First-principles data

We ran rMS-RPBEl on Al₃Sc₅ [I4/mmm, tetragonal] and found that its average DOS within approximately ±0.2 eV of the Fermi level is 0.891 states/eV per atom.

We ran HSE06 on SnGa₂ZnSr [Imm2, orthorhombic] and found that its average DOS within approximately ±0.2 eV of the Fermi level is 0.160 states/eV per atom.

We ran HSE06 on the (110) surface of Ni₃IrB₂ [C2/m, monoclinic] (10.1 Å thick film) and found that its average DOS within approximately ±0.2 eV of the Fermi level is 0.356 states/eV per atom.

When the (010) surface of PdTa₅ [Cmmm, orthorhombic] (20.2 Å thick film) is calculated with r²SCAN, the average DOS within approximately ±0.2 eV of the Fermi level is 0.972 states/eV per atom.